1. HfO2, As migration by the interstitial mechanism, monoclinic, charge +3: RPA+ on HSE06's orbitals (remark: this method missed its lab check) migration barrier (along [1 0 1]) 3.47 eV
2. 3C-SiC, bromine hopping between interstitial positions, singly positive: CCSD(T) embedded in RPA+ (remark: r2SCAN's barrier changed by -0.31 eV from the smaller supercell to the larger, so it may not be converged in the cell's size; In r2SCAN a form with the displaced host atom further from the guest, or the host further rearranged, lies up to 0.4 eV below the lowest compact form; The region's orbitals weren't clearly set apart from the rest in both structures, so the two regions may not be alike; this method missed its lab check) migration barrier (in all three dimensions) 1.51 eV
3. θ-Al₂O₃, aluminum-vacancy-assisted migration of aluminum-site indium, triply negative: r²SCAN migration barrier (along [0 1 0]) 2.50 eV, upper bound on the migration barrier (within the (1 0 0) plane) 3.06 eV, upper bound on the migration barrier (in all three dimensions) 3.15 eV
4. AlN, In migration by the interstitial mechanism, wurtzite, charge +3: CCSD(T) embedded in RPA+ (remark: r2SCAN's barrier changed by +0.38 eV from the smaller supercell to the larger, so it may not be converged in the cell's size; In r2SCAN a form with the displaced host atom further from the guest, or the host further rearranged, lies up to 0.3 eV below the lowest compact form; r2SCAN's value in the smaller cell, where this and the later corrections are taken, differs from the larger cell's by 0.31 eV; this method missed its lab check) migration barrier (within the (0 0 1) plane) 2.06 eV
5. hexagonal BN, molybdenum hopping between interstitial positions, doubly positive, unpaired electrons: 2: HSE (remark: this method missed its lab check) migration barrier (within the (0 0 1) plane) 1.80 eV
6. CsCl-type CsBr, bromine vacancy (V_Br) diffusion, singly positive: HSE (remark: not checked against measurements) migration barrier (one hop, over the shortest distance, 4.33 Å) 0.29 eV
7. TiO2, Cu migration by the interstitial mechanism, anatase, charge +1: HSE (remark: this method missed its lab check) migration barrier (in all three dimensions) 0.57 eV
8. rocksalt MgO, sulfur hopping between interstitial positions, net charge 0: HSE migration barrier (in all three dimensions) 1.36 eV
9. Ba7SrTi8O24 (I4mm), O migration by the vacancy mechanism, charge: -2, path: the easiest: r2SCAN on a learned potential's paths migration barrier 0.67 eV
10. GaP, Sn migration by the interstitial mechanism, zinc-blende, charge +2: RPA+ on r2SCAN's orbitals migration barrier (in all three dimensions) 1.24 eV
11. Ga2O3, B migration by the interstitial mechanism, β-phase, charge +3: CCSD(T) embedded in RPA+ (remark: this method missed its lab check) migration barrier (along [0 1 0]) 1.20 eV
12. zircon-type HfSiO₄, aluminum hopping between interstitial positions, singly positive: r²SCAN migration barrier (in all three dimensions) 1.76 eV